Calculated properties

r²SCAN predicts that a Zr-for-Y substitution (ZrY) in Co3Y2Ge in R-3m, No. 166 (1 in 8) has a N(E) within ~0.4 eV of EF of 0.996 states/eV per atom. GGA-PBEsol predicts that a Cr-for-Si substitution (CrSi) in TaSi2 in P3_212, No. 153 (1 in 18) has a N(E) within ~0.4 eV of EF of 0.375 states/eV per atom, a degree of spin polarisation around EF of 9.50 %, a net μ_spin per cell of 1.82 μ_B and a max. atomic spin moment ms of 1.667 μ_B. HSEsol predicts that GeSi3C3Sn in P3m1, No. 156 has a N(E) within ~0.4 eV of EF of 0.086 states/eV per atom. SevenNet-0 (machine-learned potential) predicts that the (100) surface of Ag3Cu in P4/nmm (8.5 Å film) has a surface energy of 1.0 J/m^2. optB88-vdW gives a thin film exposing the (001) face of NiSi (about 11 Å thick, with Ir for the outermost Ni) an electron work function of 5.0 eV. PET-OMAD-S (machine-learned potential) gives the (001) surface of ScBN2 in C2/m (14.6 Å film) a surface energy of 0.6 J/m^2. GGA-PBEsol gives a W-for-Mo substitution (WMo) in NiRu3Mo2 in P-6m2, No. 187 (12.5% W) a lattice parameter a of 2.724 Å, a cell length c of 12.74 Å, an average nearest-neighbor distance at the 12-coordinate dopant site of 2.704 Å and a ΔV_atom/V_atom of 0.234 %. r²SCAN gives the Ni3CoSc4 (110) surface in P4/mmm, No. 123 (8.8 Å film) a net magnetic moment μ of 0.1 μB/atom.